Computed values

| compound | system | method | remark | cobalt 2p3/2 core-electron binding energy shift (ΔCEBE) from the same level in the substrate [eV] |
|---|---|---|---|---|
| clean (0001) surface of cobalt | surface Co atom (bonded to H and 9 Co, and to C of the adsorbate; 0.1 Å above the adsorbate-free surface's top heavy atom) beside intact adsorbed AlEt3, at a coverage of 1.19/nm² | RPBE ΔSCF on r2SCAN+rVV10 geometries | its lab check passed, but had no case like this; partly dissociated, with a bond stretched by over 18%; at best metastable, as a reacted form is lower; about the mean of a spin-split line | -0.15 |